DFT results

r²SCAN run on Cu8AsP7O28 (#1) finished: V/N = 11.4 Å³/atom
r²SCAN+rVV10 run on RbGd3O4F2 (P-3) finished: V/N = 15.9 Å³/atom
r²SCAN run on Ga2In3PdCa3 (#189) finished: V/N = 23.2 Å³/atom
GGA-PBE run on CrMnK2O4 (#82) finished: V/N = 16.3 Å³/atom
r²SCAN run on Th2Ru3Ir3B4 (P6/mmm) finished: V/N = 13.7 Å³/atom
r²SCAN run on Tl2SeO3 (#36) finished: V/N = 21.4 Å³/atom
r²SCAN+U run on FeZnO2 (#12) finished: V/N = 10.0 Å³/atom
r²SCAN run on CoGdP (#109) finished: V/N = 17.2 Å³/atom